At the WC level, ordered Hg0.5Zn0.5S0.5Se0.5 in P3m1 shows an average volume per atom of 24.5 Å³/atom.